First-principles data

Within r2SCAN+rVV10, rhombohedral Cu₂Sr₈Li₃Si₄I₂Cl₃ [R3̄m, No. 166] is found to have a net magnetization of 0.00 μB per atom.
Within r2SCAN+rVV10, rhombohedral ScMgSi₂Te₆ [R3, No. 146] is found to have a net magnetization of 0.00 μB per atom.
tetragonal CuPt [P4/mmm, No. 123] was studied in r2SCAN, where its net magnetization equals 0.00 μB per atom.
Within r2SCAN, orthorhombic Ir₂Sc₃Si₃ [Cmcm, No. 63] is found to have a net magnetization of 0.00 μB per atom.
Within r2SCAN, tetragonal Cd₈Ag [I4/mmm, No. 139] is found to have a net magnetization of 0.00 μB per atom.
K2NaSrCaY3Mn4O16 [P-1] was studied in r2SCAN, where its net magnetization equals 0.00 μB per atom.
Within r2SCAN+rVV10, orthorhombic SnSr₃Se₄ [Cmmm, No. 65] is found to have a net magnetization of 0.00 μB per atom.
rhombohedral TcW₇AgBa₂₃O₄₈ [R3, No. 146] was studied in r2SCANh, where its net magnetization equals 0.00 μB per atom.
Sr2LaV2O7 [Cmcm] was studied in r2SCAN, where its net magnetization equals 0.00 μB per atom.
LuAgV2O7 [C2] was studied in HSE06, where its net magnetization equals 0.00 μB per atom.
Within r2SCAN, tetragonal ThSmGe₂ [I4₁/amd, No. 141] (remark: 4f moments left out) is found to have a net magnetization of 0.00 μB per atom.
triclinic In₁₅GdGe₈Te₄₈ [P1, No. 1] was studied in r2SCAN+rVV10 (remark: the magnetic order is undecided), where its net magnetization equals 0.10 μB per atom.
Within r2SCAN, orthorhombic calcium molybdenum oxide (CaMoO₄) [Pbcn, No. 60] is found to have a net magnetization of 0.00 μB per atom.
orthorhombic SrFr₂F₄ [Pbam, No. 55] was studied in r2SCAN+rVV10, where its net magnetization equals 0.00 μB per atom.
tetragonal Au₈TaTi₇ [P4mm, No. 99] was studied in r2SCAN, where its net magnetization equals 0.00 μB per atom.
Within r2SCAN, gamma-phosphorus(V) nitride [Imm2, No. 44] is found to have a net magnetization of 0.00 μB per atom.